First-principles data

Q: What does r²SCAN give for a (110) slab of magnesium ruthenium oxide (Mg2RuO4) (P4122)?
A: The surface energy is 1.42 J/m2.

Task: estimate the r2SCAN+rVV10 result for zinc chromium fluoride (ZnCr2F12) (P-1) (remark: the magnetic order is undecided).
Answer: magnetic moment 0.13 μB/atom

Q: What does r²SCAN give for GdFeB4 (Pbam)?
A: The Young's modulus is 415 GPa.

Measurements on ZnSnP2 (I-42d) find a formation enthalpy of -86.6 kJ/mol.
Q: What does r²SCAN give for ordered chalcopyrite ZnSnP2?
A: The formation energy is -0.28 eV/atom.

Q: What does r²SCAN give for Nd2Cu2Hg intermetallic (Cmmm)?
A: The formation energy is -0.34 eV/atom.

Task: estimate the the RPA on formation and cohesion (on r2SCAN's orbitals) result for Sr2MnO4 (I4/mmm).
Answer: cohesive energy by the RPA 4.92 eV per atom

Task: estimate the r²SCAN result for a (201) slab of NdNiSn intermetallic (Pnma) (nonmagnetic calculation).
Answer: work function 3.46 eV

In experiments on KAl3Si3O10(OH)2 (muscovite, C2/c), the bulk modulus is 61.5 GPa.
Task: estimate the r²SCAN result for KAl3Si3O10(OH)2 (Cc).
Answer: bulk modulus 58 GPa

Q: What does r2SCAN+U give for Ca2Pb2CuFeO6 (Pnc2)?
A: The volume is 14.6 Å³/atom.

Task: estimate the HSE06 fit to orders result for cobalt platinum oxide (CoPt3O6) (Cmmm) (transition: Néel).
Answer: mean-field Néel temperature by the fit to orders in HSE06 7 K, Curie-Weiss temperature by the fit to orders in HSE06 -4 K, magnon bandwidth by the fit to orders in HSE06 2 meV and magnon speed by the fit to orders in HSE06 0.8 km/s

Q: What does r²SCAN give for Ni5Zn3 intermetallic (Cmmm)?
A: The largest atomic moment is 0.44 μB, the magnetisation is 0.14 T, the size of the spin polarisation at Fermi level is 51 % and the lead of parallel spins over the best other order is 40 meV per magnetic atom.

Experimentally, LaBO3 (high-temperature monoclinic, P21/m) has a density of 5.12 g/cm³ (X-ray density).
Q: What does HSE give for LaBO3 (Pnma)?
A: The calculated least direct gap is 6.70 eV, the density is 5.31 g/cm³ and the energy above competing phases is -62 meV/atom.